Computed values

Mg5Pt6Al (Immm) by SCAN+rVV10 => electronic density of states near the Fermi level (within about 0.4 eV) 0.212 states/eV per atom
Ba2IrCuO6 (Fm-3m), Ni substituting for Cu, 1 in 4 by r²SCAN (remark: doubtful) => electronic density of states near the Fermi level (within about 0.4 eV) 0.276 states/eV per atom, cell spin magnetic moment 17 Bohr magnetons, max. atomic spin moment ms 1.764 Bohr magnetons
Au4In7Bi (P-43m), neutral missing indium atom (site 3 of 3), supercell size: 24 atoms by HSE06 => electronic density of states near the Fermi level (within about 0.4 eV) 0.313 states/eV per atom
BaMg2Ag4Zn (R-3m) by HSE06 => electronic density of states near the Fermi level (within about 0.4 eV) 0.370 states/eV per atom
NiAs-type scandium monotelluride (P6_3/mmc), vanadium substituting for scandium, substituted fraction x = 1/24 by WC => electronic density of states near the Fermi level (within about 0.4 eV) 0.807 states/eV per atom, near-EF spin polarization 3.70 %, cell spin magnetic moment 2.936 Bohr magnetons, max. atomic spin moment ms 2.904 Bohr magnetons
TaRu3Al2 (P4/mmm), hafnium substituting for tantalum, substituted fraction x = 1/4 by r²SCAN => electronic density of states near the Fermi level (within about 0.4 eV) 0.421 states/eV per atom
MgY2AlN (P4/mmm), oxygen substituting for nitrogen, substituted fraction x = 1/8 by LDA => electronic density of states near the Fermi level (within about 0.4 eV) 0.283 states/eV per atom
C11b Cr2Al, iridium substituting for chromium, substituted fraction x = 1/18 by PBEsol => electronic density of states near the Fermi level (within about 0.4 eV) 0.718 states/eV per atom